Within HSE06, A15 Mo3Si (Pm-3n) is found to have a lowest optical phonon frequency at Γ (imaginary shown as negative) of 148.3 cm-1.
Within PBEsol, Ti4Ta4SiGe3 (Amm2) (+1.2% equibiaxial strain in (100)) is found to have a lowest optical phonon frequency at Γ (imaginary shown as negative) of -47.48 cm-1.
Sn3TeS2Se3 (P3m1) was studied in optB88-vdW, where its D(E) averaged from about 0.2 eV below to about 0.2 eV above E_F equals 0.200 states/eV per atom.
Within HSE06, NiPtAl2 (P4/mmm) (+0.8% uniaxial strain along [001]) is found to have an atomic volume of 13.2 A^3/atom.
Within revPBE0, P (Amm2) (-2% equibiaxial strain in (001)) is found to have a calculated smallest direct gap of 2.398 eV. Experimentally, unstrained P (A17, Cmce) has a band gap of 0.3 eV.
Within DD-r2SCANH, CdZn2S2Se (I-4m2) is found to have a calculated smallest direct gap of 2.734 eV.
ZrMo3Ge2 (I4mm) was studied in PBEsol, where its lowest optical phonon frequency at Γ (imaginary shown as negative) equals 101.6 cm-1.
Within PBEsol, LiYSe2 (P4/mmm) is found to have an atomic volume of 22.3 A^3/atom.
LaIrRh (Imma) was studied in MACE-MPA-0 (machine-learned potential) (remark: without LO-TO splitting), where its highest Γ-point phonon frequency equals 210 cm-1.
Within rev-vdW-DF2, Hf2PdAl3 (R-3m) is found to have a lowest optical phonon frequency at Γ (imaginary shown as negative) of 101.9 cm-1.
Within HSE06, HfCrAg (P4/nmm) is found to have an atomic volume of 16.8 A^3/atom.
Within SevenNet-l3i5+D3(BJ) (machine-learned potential), TiP2O6F2 (P-3m1) (+1.5% equibiaxial strain in (0001)) is found to have a strain energy per atom of 4.059 meV/atom and an average of the two in-plane principal stresses (tension taken as positive) of 3.313 GPa.
In2Se5S (P1) was studied in HSE06+D3(BJ), where its calculated smallest direct gap equals 1.487 eV.
Sr2CrNbO6 (C2/m) (+1% uniaxial strain along [010]) was studied in r2SCAN (remark: not the ground state), where its atomic volume equals 12.3 A^3/atom.
Au2Ga2S3Se (P3m1) (at 3 GPa) was studied in r2SCAN+D3(BJ), where its unit-cell edge length a equals 3.782 Å, its unit-cell edge length c equals 14.36 Å, its volumetric mass density equals 6.615 g/cm^3, its average nearest-neighbour interatomic distance equals 2.360 Å and its mean distance between the gold site and the 4 closest atoms equals 2.447 Å.
CaZn2La (Fm-3m) was studied in PBEsol, where its ρ(300 K) equals 26.3 μΩ·cm.
Within PBEsol, InAlS3 (R3c) is found to have a static dielectric constant ε_0 of 18.0.
Ca2BiIO6 (R3) was studied in r2SCAN, where its calculated band gap E_g equals 2.12 eV.
In3Te4 (R-3m) was studied in r2SCAN+D3(BJ)-ATM+SOC, where its calculated band gap E_g equals 0.00 eV.
Within HSE06, CdInGaSe2Te2 (C2) (1 GPa) is found to have an atomic volume of 30.6 A^3/atom.
LiIrTe2 (P-3m1) was studied in LDA, where its lowest optical phonon frequency at Γ (imaginary shown as negative) equals 150.0 cm-1.
Within PBEsol, Sc2HfCu (P4/mmm) (+1% strain along the [001] axis, no transverse cell relaxation) is found to have a lowest optical phonon frequency at Γ (imaginary shown as negative) of 104.0 cm-1.
Within HSE06, Al4ZnGa (P4/mmm) (on the lattice of Mg4ZnGa) is found to have a calculated band gap E_g of 0.00 eV.
Within PBEsol, Li5Br4F (R-3m) is found to have a lowest optical phonon frequency at Γ (imaginary shown as negative) of -165.5 cm-1, an orientationally averaged electronic relative permittivity ε_r,∞ of 3.393, a directionally averaged long-wavelength refractive index of 1.842 and a double refraction (n_e − n_o) of -0.032.
In2AlN3 (P3m1) (-1.5% uniaxial strain along [0001]) was studied in WC, where its calculated smallest direct gap equals 0.369 eV.
CdTl4Sb4Se (R3m) was studied in PET-MAD-S 1.6 (machine-learned potential), where its atomic volume equals 35.8 A^3/atom.
Within PET-OMat-S (machine-learned potential), LiNi2P2 (I4/mmm) (+3% equibiaxial strain in (001)) (remark: without LO-TO splitting) is found to have a highest Γ-point phonon frequency of 467 cm-1.
NaS2F2 (C2/m) was studied in r2SCAN+rVV10, where its atomic volume equals 15.8 A^3/atom.
Ir3PtCu4 (P4/mmm) (using the Ir3PtAl4 cell parameters) was studied in r2SCAN, where its average nearest-neighbour interatomic distance equals 2.608 Å and its avg. 1NN shell distance (Cu site) equals 2.769 Å.
Sc2AgSi2 (P4/mbm) was studied in HSE06, where its calculated band gap E_g equals 0.00 eV.
2H-CrS2 (P63/mmc) (+5.4% shear strain between [11-20] and [0001]) was studied in r2SCANh, where its calculated band gap E_g equals 1.30 eV.
CSi7 (R3) was studied in r2SCAN, where its D(E) averaged from about 0.2 eV below to about 0.2 eV above E_F equals 0.107 states/eV per atom.